Computed values

[DFT-HSE06] HgPbP14 in Pnma, Ge on P's site, site 4c at 0.09 0.25 0.39: (+/0) defect level above the top of the valence band = 0.43 eV, (+/0) defect level below the bottom of the conduction band = 1.61 eV, (0/-) defect level above the top of the valence band = 0.68 eV, (0/-) defect level below the bottom of the conduction band = 1.36 eV
[DFT-r2SCAN] θ-aluminum(III) oxide in C2/m, defect pair of a N-on-O substitution and a Ga-on-Al substitution: (3+/+) defect level above the top of the valence band = -0.89 eV, (+/0) defect level above the top of the valence band = 0.28 eV, (0/-) defect level above the top of the valence band = 1.86 eV
[DFT-HSE06] SrCa2O3 in P-3m1, O vacancy, site 1b at 0 0 0.5 (remark: further charges may be stable): (2+/+) defect level above the top of the valence band = 2.28 eV, (2+/+) defect level below the bottom of the conduction band = 2.72 eV, (+/0) defect level above the top of the valence band = 3.85 eV, (+/0) defect level below the bottom of the conduction band = 1.15 eV
[DFT-HSE06] 4H-SiC in P63mc, Ga on Si's site next to Sc on Si's site: (0/-) defect level above the top of the valence band = 0.34 eV, (0/-) defect level below the bottom of the conduction band = 2.80 eV, (-/2-) defect level above the top of the valence band = 1.21 eV, (-/2-) defect level below the bottom of the conduction band = 1.93 eV
[DFT-HSE06] m-zirconium(IV) oxide, defect pair of a Ti-on-Zr substitution and a Si-on-Zr substitution (remark: the host may rearrange around Si_Zr–Ti_Zr(+2)): (2+/+) defect level above the top of the valence band = 0.35 eV, (2+/+) defect level below the bottom of the conduction band = 4.85 eV
[DFT-HSE06] PdB2O4 in I-42d, S on O's site, site 16e at 0.07 0.66 0.25: (+/0) defect level above the top of the valence band = 0.65 eV, (+/0) defect level below the bottom of the conduction band = 2.27 eV
[DD-RSH-CAM] tetragonal perovskite lead(II) titanate, Ru interstitial defect (remark: further charges may be stable): (+/0) defect level above the top of the valence band = 2.22 eV, (+/0) defect level below the bottom of the conduction band = 1.63 eV
[DFT-HSE06] ScGeSbO6 in P4_2nm, Cr-on-Sc substitution: (+/0) defect level above the top of the valence band = 0.83 eV, (+/0) defect level below the bottom of the conduction band = 2.96 eV
[DFT-r2SCAN] wurtzite gallium mononitride, defect pair of a Sc-on-Ga substitution and a C-on-Ga substitution: (2+/+) defect level above the top of the valence band = -0.09 eV, (+/0) defect level above the top of the valence band = 2.49 eV
[DD-RSH-CAM] Al2GeO4F2 in Pnma, Ga on Ge's site (remark: further charges may be stable): (0/-) defect level above the top of the valence band = 3.34 eV, (0/-) defect level below the bottom of the conduction band = 5.79 eV
[r²SCAN with HSE06 band edges] anticotunnite dilithium oxide, missing Li atom, crystallographic site 4c, frac. coords. [0.01, 0.25, 0.16] (remark: further charges may be stable): (0/-) defect level above the top of the valence band = 1.32 eV, (0/-) defect level below the bottom of the conduction band = 6.17 eV
[DFT-HSE06] Ca2ZnN2 in I4/mmm, Zn vacancy: (3+/2+) defect level above the top of the valence band = 0.12 eV, (3+/2+) defect level below the bottom of the conduction band = 1.53 eV, (2+/+) defect level above the top of the valence band = 1.07 eV, (2+/+) defect level below the bottom of the conduction band = 0.58 eV
[DFT-HSE06] SnB4O7 in Pmn21, O vacancy, site 4b at 0.14 0.73 0.77 (remark: further charges may be stable): (2+/0) defect level above the top of the valence band = 2.28 eV, (2+/0) defect level below the bottom of the conduction band = 2.52 eV
[r²SCAN+rVV10 with HSE06 band edges] Bi4In2S9 in P-3c1, N-on-S substitution, 12g site at (0.03, 0.35, 0.91): (+/-) defect level above the top of the valence band = 0.11 eV, (+/-) defect level below the bottom of the conduction band = 1.15 eV
[DFT-HSE06] MgCd2ZnTe4 in I-4, N-on-Te substitution (remark: further charges may be stable): (+/-) defect level above the top of the valence band = 0.17 eV, (+/-) defect level below the bottom of the conduction band = 1.97 eV
[r²SCAN+rVV10 with HSE06 band edges] cubic indium monophosphide in F-43m, Fe-on-In substitution: (0/-) defect level above the top of the valence band = 0.92 eV, (0/-) defect level below the bottom of the conduction band = 0.49 eV; vs measured: InP (F-43m): defect level above the valence band = 0.7 eV (for Fe, deep acceptor), defect level below the conduction band = 0.63 eV (for Fe, deep acceptor, Fe3+ on In site)